DFT results

Formula  Space group  System  Method  Remark  Result
ferroelectric orthorhombic hafnium oxide  -  Sr_Hf-Sc_Hf associate, ground-state structure at each charge state q  r²SCAN  the pair may not be bound; not checked against measurements  relaxation volume for q = -3, EF at the VBM 16.8 Å³; V_rel (q = -3, EF = CBM) 11.5 Å³; gradient of formation energy against tensile biaxial strain, (001) plane, charge -3, p-type limit (EF at VBM) -292 meV/%; slope of defect formation energy vs. tensile strain, uniaxial stress along [100], charge -3, Fermi level at the valence band edge -25 meV/%
α-Al2O3  R-3c  C on Al's site next to interstitial H, in its lowest form at each charge  DD-r²SCAN  not checked against measurements  relaxation volume in charge state 0 1.7 Å³; rate of change of formation energy with (001) in-plane biaxial tensile strain at charge 0 156 meV/%; ∂E_form/∂ε for [100] uniaxial loading with free lateral relaxation, tensile strain positive, charge 0 55 meV/%
Al2Y  Fd-3m  added Y atom, on an Al site, having kicked out the Al atom  r²SCAN  -  relaxation volume in a 192-site supercell 46.1 Å³; minimum interatomic distance between the defect atom and Al 2.93 Å
wurtzite gallium nitride  -  Ga_i-P_N associate, ground-state structure at each charge state q  r²SCAN  not checked against measurements  relaxation volume for q = +3, EF at the VBM 29.5 Å³; V_rel (q = +3, EF = CBM) 46.7 Å³; gradient of formation energy against tensile biaxial strain, (001) plane, charge +3, p-type limit (EF at VBM) -626 meV/%; lowest slope of formation energy vs. tensile strain among defect orientations, uniaxial stress along [100], charge +3, Fermi level at the valence band maximum -225 meV/%; upper limit over orientations of the formation energy vs. tensile strain slope, uniaxial stress along [100], charge +3, Fermi energy at the valence band edge -204 meV/%
diamond (carbon)  -  Mg_C-Ge_C associate, ground-state structure at each charge state q  DD-r²SCAN  -  relaxation volume for q = +1, EF at the VBM 17.7 Å³; V_rel (q = +1, EF = CBM) 18.5 Å³; min. slope of formation energy vs. (001) biaxial tensile strain across orientational variants of the defect, q = +1, EF = VBM -988 meV/%; maximum dE_f/dε over defect orientations for biaxial tensile strain in the (001) plane, q = +1, EF at the VBM -891 meV/%; lowest slope of formation energy vs. tensile strain among defect orientations, uniaxial stress along [110], charge +1, Fermi level at the valence band maximum -645 meV/%; upper limit over orientations of the formation energy vs. tensile strain slope, uniaxial stress along [110], charge +1, Fermi energy at the valence band edge -274 meV/%
ruthenium aluminide  Pm-3m  F at a vacancy of Ru near Ru on Al's site  r²SCAN  it's magnetic in only some functionals  relaxation volume in a 216-site supercell 4.1 Å³; minimum interatomic distance between the defect atom and Al 1.95 Å; Bader charge of the F defect atom -0.95 e
zirconium diboride  P6/mmm  point defect Cl_i, Cl at its preferred site, with 2 B in its coordination shell  r²SCAN  rough, from a coarse k-mesh  V_rel 24.0 Å³
anatase (titanium dioxide)  -  point defect Hf_i, at the global minimum of its migration energy profile  r²SCAN  not checked against measurements  relaxation volume for q = +4, EF at the VBM 25.6 Å³; V_rel (q = +4, EF = CBM) 23.4 Å³
zircon (ZrSiO4)  -  point defect F_i, at the global minimum of its migration energy profile  r²SCAN  a rival form or path lies close; not checked against measurements  relaxation volume for q = +1, EF at the VBM 8.1 Å³; V_rel (q = +1, EF = CBM) 12.6 Å³
ditantalum nitride  P-31m  point defect S_i, lowest-energy site, S kicks out N and occupies its site, S coordinated by 6 Ta and 1 N, host N displaced off-lattice  r²SCAN  rough, from a coarse k-mesh  V_rel 14.1 Å³
wurtzite aluminum nitride  -  N_i-S_N associate, ground-state structure at each charge state q  HSE06  the pair may not be bound; not checked against measurements  relaxation volume for q = +1, EF at the VBM 17.9 Å³; V_rel (q = +1, EF = CBM) 24.9 Å³; gradient of formation energy against tensile biaxial strain, (001) plane, charge +1, p-type limit (EF at VBM) -312 meV/%; lowest slope of formation energy vs. tensile strain among defect orientations, uniaxial stress along [100], charge +1, Fermi level at the valence band maximum -142 meV/%; upper limit over orientations of the formation energy vs. tensile strain slope, uniaxial stress along [100], charge +1, Fermi energy at the valence band edge -47 meV/%
zinc-blende gallium phosphide  -  point defect Ni_i, at the global minimum of its migration energy profile  DD-r²SCAN  not checked against measurements  relaxation volume in charge state 0 5.8 Å³
zincite (zinc oxide)  -  point defect Rh_Zn, ground-state structure at each charge state q  HSE06  not checked against measurements  relaxation volume for q = +1, EF at the VBM 8.3 Å³; V_rel (q = +1, EF = CBM) 10.9 Å³; gradient of formation energy against tensile biaxial strain, (001) plane, charge +1, p-type limit (EF at VBM) -168 meV/%; slope of defect formation energy vs. tensile strain, uniaxial stress along [100], charge +1, Fermi level at the valence band edge -47 meV/%
alpha-quartz silica  -  S_O-C_Si associate, ground-state structure at each charge state q  r²SCAN  not checked against measurements  relaxation volume in charge state 0 -5.5 Å³; rate of change of formation energy with (001) in-plane biaxial tensile strain at charge 0 15 meV/%; strain derivative of the defect formation energy for uniaxial stress along [100] (tensile strain positive), charge state 0, minimum over defect orientations -16 meV/%; highest slope of formation energy vs. tensile strain among defect orientations, uniaxial stress along [100], charge 0 51 meV/%
rutile germanium dioxide  P42/mnm  point defect Rh_Ge, ground-state structure at each charge state q  HSE06  not checked against measurements  relaxation volume in charge state 0 3.1 Å³
diamond cubic silicon  Fd-3m  Se_Si-In_Si associate, ground-state structure at each charge state q  DD-r²SCAN  -  relaxation volume in charge state 0 15.3 Å³; rate of change of formation energy with (001) in-plane biaxial tensile strain at charge 0 -120 meV/%; strain derivative of the defect formation energy for uniaxial stress along [110] (tensile strain positive), charge state 0, minimum over defect orientations -77 meV/%; highest slope of formation energy vs. tensile strain among defect orientations, uniaxial stress along [110], charge 0 -35 meV/%